First-principles data

At the rev-vdW-DF2 level, C* on Ir(111) with 3.9 pre-adsorbed C* per nm² (1.03 nm² cell) (remark: the search may have missed a lower arrangement of the layer) shows a nearest-neighbour C_ads–Ir_surf distance of 1.95 Å.